Computed values

exit-channel complex of the gas-phase Al(CH$_{3}$)$_{3}$ + BH$_{3}$ → AlH(CH$_{3}$)$_{2}$ + BH$_{2}$CH$_{3}$ ligand exchange, spin multiplicity 1 by ωB97M-V//ωB97X-D3(BJ) (remark: not checked against measurements) → 298 K enthalpy referenced to the isolated reactants -154.0 kJ/mol
gas-phase ligand-exchange intermediate (reactants TaCl$_{5}$ + Al(CH$_{3}$)$_{3}$, products Ta(CH$_{3}$)Cl$_{4}$ + Al(CH$_{3}$)$_{2}$Cl), 2S+1 = 1, both reactant-side and product-side bonds present by PW6B95-D3(BJ)//ωB97X-D3(BJ) (remark: not checked against measurements) → 298 K enthalpy referenced to the isolated reactants -85.8 kJ/mol
the product complex of the gas-phase ligand exchange In(CH3)3 + SiH2Cl2 → In(CH3)2Cl + SiH2ClCH3, singlet by r2SCAN-D4//ωB97X-D3(BJ) (remark: not checked against measurements) → 298 K enthalpy referenced to the isolated reactants -114.3 kJ/mol
the reactant complex of the gas-phase insertion SiH2I2 + SiH2 → SiH2ISiH2I, singlet by r2SCAN-D4//ωB97X-D3(BJ) (remark: not checked against measurements) → 298 K enthalpy referenced to the isolated reactants -104.6 kJ/mol
intermediate of the gas-phase ligand exchange Ir(acac)(CO)2 + SiH2Cl2 → IrH(CO)2 + SiHCl2OC(CH3)(CHC(CH3)(O)), singlet, whose only reacting bonds are the old Ir-O and the new Ir-H, off the path; acac: acetylacetonate by PBE0-D3(BJ)//ωB97X-D3(BJ) (remark: not checked against measurements) → 298 K enthalpy referenced to the isolated reactants -49.5 kJ/mol
reactant complex of the gas-phase ligand exchange Al(CH3CH(CH3)O)(CH3)2 + SiH3N(CH3)2 → Al(CH3CH(CH3)O)(N(CH3)2)(CH3) + SiH3CH3, spin multiplicity 1 by PBE0-D3(BJ)//ωB97X-D3(BJ) (remark: not checked against measurements) → 298 K enthalpy referenced to the isolated reactants -108.2 kJ/mol
exit-channel complex of the gas-phase Ti(CH$_{3}$)Cl$_{3}$ + AlH$_{3}$ → TiHCl$_{3}$ + AlH$_{2}$(CH$_{3}$) ligand exchange, spin multiplicity 1 by r2SCAN-D4//ωB97X-D3(BJ) (remark: not checked against measurements) → 298 K enthalpy referenced to the isolated reactants -92.9 kJ/mol
the reactant complex of the gas-phase protolysis RuCl4 + CH3OH → Ru(CH3O)Cl3 + HCl, singlet by ωB97M-V//ωB97X-D3(BJ) (remark: not checked against measurements; a ground state's spin is unsure) → 298 K enthalpy referenced to the isolated reactants -67.8 kJ/mol